Calculated properties

| Formula | Symmetry | Case | Theory | Remark | Density of electronic states g(E) within roughly 0.4 eV on either side of the Fermi level [states/eV per atom] |
|---|---|---|---|---|---|
| Ir5Sn7 | I4mm | +1.5% uniaxial strain along [001] | revTPSS | doubtful | 0.360 |